HSE06 on r²SCAN geometries run on low-density a-InGaZnO4 (ρ = 5.53 g/cm³), O atom (bonded to 1 In, 2 Ga and 1 Zn; to 1 In, 1 Ga and 1 Zn without the defect; 3.44 Å from the defect) at interstitial H (charge -1; as a hydroxyl; nearest metals In at 2.6 Å, Ga at 2.6 Å, Ga at 3.1 Å, In at 3.3 Å and Ga at 3.4 Å) (remark: such values missed their lab check; a learned potential made the glass; metals trap two of the electrons, and in HSE06 such forms are almost never as stable as charge +1) finished: C_Q(¹⁷O) = 2.67 MHz
HSE06 on r²SCAN geometries run on In-Ga-Zn oxide (amorphous, 1:3:2 metal atomic ratio), O atom (bonded to 3 In and 1 Ga; 3.72 Å from the defect) at an O vacancy holding two H (charge +2; as one H on metal and a hydroxyl; the missing O was bonded to 2 Ga and 1 Zn; nearest metals Ga at 1.7 Å, Zn at 1.9 Å, Ga at 2.5 Å, Ga at 3.1 Å and In at 3.5 Å) (remark: such values missed their lab check; a learned potential made the glass; the sign means little, as η is near 1) finished: C_Q(¹⁷O) = 2.68 MHz
r²SCAN run on In-Ga-Zn oxide (amorphous, 10:1:1 metal atomic ratio), O atom (bonded to 3 In; 3.41 Å from the defect) at an O vacancy (charge +2; the missing O was bonded to 4 In; nearest metals In at 2.1 Å, In at 2.4 Å, In at 2.6 Å, In at 2.6 Å and Zn at 3.4 Å) (remark: such values missed their lab check; a learned potential made the glass) finished: C_Q(¹⁷O) = 6.84 MHz, electric field gradient asymmetry parameter = 0.59
LAK on r²SCAN geometries run on In-Ga-Zn oxide (amorphous, 2:1:1 metal atomic ratio), O atom (of a hydroxyl; neighbours Zn at 2.04 Å (which has 4 O), In at 2.14 Å (6 O), Ga at 2.18 Å (5 O); H at 1.022 Å; 1.02 Å from the defect) at interstitial H (charge +1; as a hydroxyl; nearest metals Zn at 2.4 Å, Ga at 2.5 Å, In at 2.6 Å, In at 2.7 Å and In at 2.7 Å) (remark: such values missed their lab check; a learned potential made the glass) finished: C_Q(¹⁷O) = -3.23 MHz, electric field gradient asymmetry parameter = 0.26